[HSE06 ΔSCF on HSE06+D3(BJ) geometries] 1L WSe2 covered by amorphous HfO2, Hf atom (bonded to 5 O at 1.96 to 2.16 Å; 2.2 Å from the defect's centre; 2.1 Å into the amorphous HfO2 from the interface) at an O vacancy (charge +2; 4.2 Å into the amorphous HfO2 from the interface) in a stack (remark: atoms' shifts narrowly missed their lab check; one small model of the interface; atoms move off their sites; the frozen core made Hf's shifts 21% too large in test molecules): change in the same atom's Hf 4f binding energy on introducing the defect = 0.66 eV
[r²SCAN ΔSCF on HSE06 geometries] bilayer of a-HfO2 on top of a-Al2O3, Hf atom (bonded to 6 O at 2.05 to 2.26 Å; 2.6 Å from the defect's centre; 3.4 Å into the amorphous HfO2 from the interface) at an O vacancy (charge 0; 5.1 Å into the amorphous HfO2 from the interface) in a stack (remark: atoms' shifts narrowly missed their lab check; one small model of the interface; the frozen core made Hf's shifts 21% too large in test molecules): Hf 4f core-level shift with respect to the mean binding energy in the interior of a-HfO2 without the defect = -0.41 eV